Computed values

Cs2AlH5 (P4/mmm) | mBEEF | electron effective mass 0.67 electron masses
RbLi2CrO4 (I-42m), spins alternating (101) planes | GGA-PBEsol | largest spin moment on one atom 0.732 μB | energy relative to the ferromagnetic start 1.82 meV per Cr atom
ordered Mg0.25Hg0.25Zn0.5Te (C2) | PET-OMAD-S+D3(BJ) (machine-learned potential) | energy relative to the I-42m order -6.546 meV/atom
Y3Rh2CuIn3 (P-62m) | GGA-PBEsol | density of states within about 0.2 eV of the Fermi level 0.579 states/eV per atom
MgTlO6I (P312) | SevenNet-0 (machine-learned potential) | elastic constant C44 36.09 GPa | Poisson's ratio (Hill average) 0.311 | longitudinal speed of sound in a polycrystal 4.814 km/s | transverse speed of sound in a polycrystal 2.523 km/s | elastic Debye temperature 360.6 K
TiPtSi2 (Pmmm) | PET-OMat-S (machine-learned potential) (remark: doubtful: it relaxed to a cell whose proportions differ from the given one's by over 8%) | volume 14 Å³ per atom
Li2NbVS4 (P-6m2) | r²SCAN-L | volume 15 Å³ per atom
GaSeS (P-1) | HSE06+D3 (remark: doubtful) | volume 23 Å³ per atom
HgTa2O6 (P4_2/mnm), -3% biaxial strain in the (001) plane | SevenNet-l3i5 (machine-learned potential) | volume 13 Å³ per atom
AlN (F-43m) | LAK | electron effective mass 0.39 electron masses
Sr2Ca3Ir2 (C2/m) | r²SCAN | bulk modulus 36 GPa
Hf2ZrNbO8 (P-42m) | MACE-MPA-0 (machine-learned potential) | lowest optical phonon at the zone centre (negative if imaginary) 98.15 cm⁻¹